Calculations on Fe7Co4Ga(40-1) surface (space group No. 12) with DFT-r2SCAN yield a surface energy of 2.5 J/m2.

With DFT-r2SCAN, we obtain for the (110) surface of BaPt2Ga3 (space group Cmcm) a surface energy of 0.8 J/m2.

With DFT-r2SCAN, we obtain for NdNi4Ga6(11-21) surface (space group No. 187) (spin-unpolarized) a surface energy of 1.4 J/m2.

Calculations on AgUF6(103) surface (space group No. 132) with r2SCAN+rVV10 (remark: perhaps lowered by a distortion) yield a surface energy of 0.3 J/m2.

With DFT-r2SCAN, we obtain for Mg2Zr5O12(02-1) surface (space group No. 1) a surface energy of 1.1 J/m2.

Calculations on Tm2AlSi2(112) surface (space group No. 71) with DFT-r2SCAN yield a surface energy of 1.4 J/m2.

Calculations on Cu2HgSnTe2S2(112) surface (space group No. 42) with r2SCAN+rVV10 yield a surface energy of 0.5 J/m2.

With DFT-r2SCAN, we obtain for Ba8Ta7TcO16N8(001) surface (space group No. 99) (remark: may be polar) a surface energy of 1.1 J/m2.

With DFT-r2SCAN, we obtain for La2Sn2O7(120) surface (space group No. 14) (remark: perhaps lowered by a distortion) a surface energy of 0.8 J/m2.

Calculations on Ti2N(10-11) surface (space group No. 162) with DFT-r2SCAN yield a surface energy of 2.4 J/m2.

Calculations on Hf2Ag(201) surface (space group No. 140) with r2SCAN+rVV10 yield a surface energy of 1.9 J/m2.

Calculations on Sc7Si2Te2(010) surface (space group No. 44) with r2SCAN+rVV10 yield a surface energy of 1.0 J/m2.

With DFT-r2SCAN, we obtain for α-LaB3O6(010) surface a surface energy of 0.6 J/m2.

Calculations on PdPt7(111) surface (space group No. 225) with DFT-r2SCAN yield a surface energy of 1.7 J/m2.

With DFT-PBEsol, we obtain for Sc2Co5GaB2(210) surface (space group No. 127) (spin-unpolarized) a surface energy of 2.7 J/m2.

Calculations on the (105) surface of SrSc2O2 (space group I4/mmm) with r2SCAN+rVV10 (remark: perhaps lowered by a distortion) yield a surface energy of 0.8 J/m2.